Computed values

formula	symmetry	theory	remark	E − E(P4/mmm, form 1) [meV per atom]
double perovskite strontium aluminum tantalate	Fm-3m, no. 225	SCAN	doubtful: it includes the strain energy of another functional's geometry	-48.31